Simulation summary

We ran PBE0-D3(BJ) on the gas-phase reaction ZnHBr → ZnBr + H and found that its d(Zn-H) to the leaving ligand in the reactant is 1.508 angstrom, its overall Wiberg-Mayer bond order between the leaving ligand and the rest of the complex is 0.64, its relaxed bond stiffness (inverse compliance) of the bond being cleaved is 237 N/m, its net charge on the dissociating ligand in the undissociated reactant from Bader analysis is -0.29 e and its electronic dissociation energy to frozen fragments is 328 kJ/mol.